Crystal & Theory & d(C–H) at the transition state for the bond being cleaved [Å] & r(H···O) of the newly forming bond in the transition structure [Å] & Modulus of the imaginary harmonic frequency of the transition structure on a rigid slab [cm⁻¹] & net Bader charge on the adsorbate in the activated complex [e] & ZPE correction to Ea,fwd [eV] \\
\hline
cyclo[C(C(CH)(CH3))CCHC(CH3)(O)CHCH]* + O* → cyclo[C(C(C)(CH3))CCHC(CH3)(O)CHCH]* + OH* on Ru(10-11) & rev-vdW-DF2 & 1.42 & 1.32 & 1698 & -2.09 & -0.16 \\